crystal	symmetry	theory	maximum zone-centre vibrational frequency of the computational cell [cm^-1]
Rb2CaSnO4	P2/m, #10	DFT-r2SCAN	523.3